DFT results

Formula; System; Functional; Remark; Result
gas-phase reaction AlH3 + H2O → AlH2(OH) + H2; -; transition-state theory on r2SCAN-D4//PBE0-D3(BJ); "not checked against measurements; the reactants first form a complex; the barrier from the reactants' complex may be much higher; at the collision or kT/h limit"; "decadic logarithm of the rate per molecule (s⁻¹) at T = 200 °C with 100 Pa of the co-reactant 7.1; decadic logarithm of the rate per molecule (s⁻¹) at T = 300 °C with 100 Pa of the co-reactant 7.0"
gas-phase reaction Ni(acac)2 + HF → NiF(acac) + Hacac; acac: acetylacetonato; transition-state theory on ωB97M(2)//PBE0-D3(BJ); "not checked against measurements; the saddle lies below the separated products; a ground state's spin is unsure; the products need a change of spin; the barrier from the reactants' complex may be much higher"; "decadic logarithm of the rate per molecule (s⁻¹) at T = 200 °C with 100 Pa of the co-reactant -3.7; decadic logarithm of the rate per molecule (s⁻¹) at T = 300 °C with 100 Pa of the co-reactant -2.5; decadic logarithm of the rate per molecule (s⁻¹) at T = 400 °C with 100 Pa of the co-reactant -1.6"
gas-phase reaction MoMe6 + NH3 → MoMe5(NH2) + CH4; -; transition-state theory on r2SCAN-D4//PBE0-D3(BJ); "not checked against measurements; the barrier from the reactants' complex may be much higher"; "decadic logarithm of the rate per molecule (s⁻¹) at T = 200 °C with 100 Pa of the co-reactant -6.0; decadic logarithm of the rate per molecule (s⁻¹) at T = 300 °C with 100 Pa of the co-reactant -4.6; decadic logarithm of the rate per molecule (s⁻¹) at T = 400 °C with 100 Pa of the co-reactant -3.6"
the gas-phase reaction SiMe4 + H2O → SiMe3(OH) + CH4; -; transition-state theory on PBE0-D3(BJ); "not checked against measurements; the barrier from the reactants' complex may be much higher"; "decadic logarithm of the rate per molecule (s⁻¹) at T = 200 °C with 100 Pa of the co-reactant -18.2; decadic logarithm of the rate per molecule (s⁻¹) at T = 300 °C with 100 Pa of the co-reactant -14.5; decadic logarithm of the rate per molecule (s⁻¹) at T = 400 °C with 100 Pa of the co-reactant -11.9"
gas-phase reaction Rh(MeCp)(C2H4)2 + NH3 → Rh(NH2)(C2H4)2 + MeCpH; -; transition-state theory on r2SCAN-D4//PBE0-D3(BJ); "not checked against measurements; the saddle lies below the separated products; the barrier from the reactants' complex may be much higher"; "decadic logarithm of the rate per molecule (s⁻¹) at T = 200 °C with 100 Pa of the co-reactant -13.7; decadic logarithm of the rate per molecule (s⁻¹) at T = 300 °C with 100 Pa of the co-reactant -11.0; decadic logarithm of the rate per molecule (s⁻¹) at T = 400 °C with 100 Pa of the co-reactant -9.0"
the gas-phase reaction ZnBr2 + H2O → ZnBr(OH) + HBr; -; transition-state theory on ωB97M(2)//ωB97M-V; "not checked against measurements; the saddle lies below the separated products; the barrier from the reactants' complex may be much higher"; "decadic logarithm of the rate per molecule (s⁻¹) at T = 200 °C with 100 Pa of the co-reactant -4.1; decadic logarithm of the rate per molecule (s⁻¹) at T = 300 °C with 100 Pa of the co-reactant -2.6; decadic logarithm of the rate per molecule (s⁻¹) at T = 400 °C with 100 Pa of the co-reactant -1.6"
the gas-phase reaction B(NEt2)3 + HF → BF(NEt2)2 + HNEt2; -; transition-state theory on PBE0-D3(BJ); "not checked against measurements; the barrier from the reactants' complex may be much higher"; "decadic logarithm of the rate per molecule (s⁻¹) at T = 200 °C with 100 Pa of the co-reactant -1.8; decadic logarithm of the rate per molecule (s⁻¹) at T = 300 °C with 100 Pa of the co-reactant -0.9; decadic logarithm of the rate per molecule (s⁻¹) at T = 400 °C with 100 Pa of the co-reactant -0.3"
gas-phase reaction AsMe3 + NH3 → AsMe2(NH2) + CH4; -; transition-state theory on CCSD(T)//PBE0-D3(BJ); "not checked against measurements; the barrier from the reactants' complex may be much higher"; "decadic logarithm of the rate per molecule (s⁻¹) at T = 200 °C with 100 Pa of the co-reactant -26.1; decadic logarithm of the rate per molecule (s⁻¹) at T = 300 °C with 100 Pa of the co-reactant -20.9; decadic logarithm of the rate per molecule (s⁻¹) at T = 400 °C with 100 Pa of the co-reactant -17.3"